Calculated properties

Task: estimate the GAM result for Se substituting for C (Se_C) in V4AlC2 [Cmcm, #63] (1 out of 12) (remark: doubtful: it includes the strain energy of another functional's geometry).
Answer: ΔE_sub 2.56 eV

Q: What does r2SCAN+D3(BJ)-ATM give for N substituting for O (3-fold site) in ScIn2AlO6 [C2/m] (1 in 24) (remark: doubtful: it includes the strain energy of another functional's geometry)?
A: The ΔE_sub is 4.70 eV.

Task: estimate the rVV10 result for Ag substituting for Sn (AgSn) in α-SnO [P4/nmm, #129] (1 out of 16).
Answer: ΔE_sub 2.30 eV

Task: estimate the r²SCAN result for In substituting for Sb (In_Sb) in Zr6VSb2 [P31m, #157] (1 out of 6).
Answer: ΔE_sub 1.38 eV

Task: estimate the PET-OMAD-S (machine-learned potential) result for I substituting for Te (ITe) in Sc5Si2Te [Fmmm, #69] (1 out of 4).
Answer: ΔE_sub 1.14 eV

Q: What does MS0 give for Se substituting for I in NaH4O2I [P-1] (1 in 6) (remark: doubtful: it includes the strain energy of another functional's geometry)?
A: The ΔE_sub is 2.18 eV.

Q: What does HSE give for Sn substituting for Sb (SnSb) (site 5 of 7) in In4Al3Sb7 [Cm, #8] (1 out of 21) (remark: doubtful: it includes the strain energy of another functional's geometry)?
A: The ΔE_sub is 1.14 eV.

Q: What does MACE-MPA-0 (machine-learned potential) give for Pb substituting for In (PbIn) (site 2 of 2) in Mg12RhIn3 [P4/mmm, #123] (1 out of 6)?
A: The ΔE_sub is 0.10 eV.

Task: estimate the HSE result for Ni substituting for Zn (site 3 of 3) in Ca2PdZn4Si3 [P-4m2] (1 in 12).
Answer: ΔE_sub -0.04 eV

Q: What does PET-OMAD-S (machine-learned potential) give for Zn substituting for Au (site 2 of 4) in Pt2PdAu9 [P4/mmm] (1 in 18)?
A: The ΔE_sub is -1.02 eV.

Task: estimate the r²SCAN result for V substituting for Mo in Na3MoCl6 [P-31c] (1 in 4) (remark: doubtful: the run may have ended in a false, metastable or unconverged electronic or spin state).
Answer: ΔE_sub -1.39 eV

Q: What does MACE-MPA-0 (machine-learned potential) give for Re substituting for Fe (ReFe) (next to 8 Fe) in D03 Fe3Al (1 out of 24)?
A: The ΔE_sub is 0.28 eV.

Task: estimate the r2SCAN+rVV10 result for P substituting for S (site 5 of 5) in Mg2Pb5S5Se2 [Cm] (1 in 15).
Answer: ΔE_sub 2.37 eV

Q: What does GGA-PBEsol give for Te substituting for Sb in CsSnSb [P63mc] (1 in 8)?
A: The ΔE_sub is -0.08 eV.

Task: estimate the r²SCAN result for Pb substituting for Al (12-fold site) in Ti2Co3Al3 [P4mm] (1 in 12).
Answer: ΔE_sub 1.89 eV

Q: What does optPBE-vdW give for S substituting for N in TaN [I41md] (1 in 18) (remark: doubtful: it includes the strain energy of another functional's geometry)?
A: The ΔE_sub is 2.93 eV.

Q: What does GGA-PBEsol give for Ru substituting for Rh in Ti2Rh [I4/mmm] (1 in 9) (remark: doubtful)?
A: The ΔE_sub is 0.26 eV.

Task: estimate the vdW-DF-cx result for Hf substituting for Sc (HfSc) in orthorhombic LaScO3 [Pnma, #62] (1 out of 8) (remark: doubtful: it includes the strain energy of another functional's geometry).
Answer: ΔE_sub 1.75 eV

Q: What does SCAN+rVV10 give for Pt substituting for Ti in tetragonal PbTiO3 [P4mm] (1 in 6) (remark: doubtful: it includes the strain energy of another functional's geometry)?
A: The ΔE_sub is 8.55 eV.

Q: What does HSE give for Ge substituting for Si (GeSi) in ScPdSi [Pnma, #62] (1 out of 8)?
A: The ΔE_sub is 0.10 eV.

Q: What does MACE-MPA-0 (machine-learned potential) give for Fe substituting for Ge (FeGe) in inverse Heusler Mn2CoGe [F-43m, #216] (1 out of 8)?
A: The ΔE_sub is 0.95 eV.

Task: estimate the r2SCAN+rVV10 result for Ga substituting for In (GaIn) (site 1 of 7) in In7As2Sb5 [P1, #1] (1 out of 14) (remark: doubtful: it includes the strain energy of another functional's geometry).
Answer: ΔE_sub 0.00 eV

Q: What does r2SCAN+D3(BJ) give for La substituting for Hf (LaHf) in 1T-HfSe2 (1 out of 9)?
A: The ΔE_sub is 0.38 eV.

Task: estimate the GGA-PBEsol result for Sb substituting for Sn (SbSn) in ordered Sn0.2Ge0.8 [C2/m, #12] (1 out of 6).
Answer: ΔE_sub 0.28 eV